{"compound": "wolframite-type MgWO4", "space_group": "P2/c", "method": "PET-MAD, harmonic, on a structure that the potential relaxed and DFT didn't", "remark": "without LO-TO splitting", "ω_max(Γ) [cm^-1]": 883, "lab value": "highest zone-centre phonon 916.8 cm⁻¹ (wolframite, 298 K, highest Raman-active mode, Ag; infrared modes not listed, Raman spectroscopy)"}
{"compound": "hexagonal Al1 C3 Ta4", "space_group": "P63/mmc", "method": "PET-MAD, harmonic, on a structure that the potential relaxed and DFT didn't", "remark": "without LO-TO splitting", "ω_max(Γ) [cm^-1]": 643, "lab value": "highest zone-centre phonon 685 cm⁻¹ (α, highest Raman-active mode, E1g, Raman spectroscopy)"}